According to PBEsol, InSSc2 (R-3m) has a resistivity at 300 K of 23.9 μΩ cm.

According to r2SCAN, CNNbTa (Imm2) has a resistivity at 300 K of 48.4 μΩ cm.